Simulation summary

According to PBEsol, cubic Cs₃KF₄ (space group Pm3̄m, No. 221) (remark: doubtful: the cell and its end members may not have kept one structure) has an energy of mixing from CsF and KF in the Fm-3m structure of 32.65 meV/atom.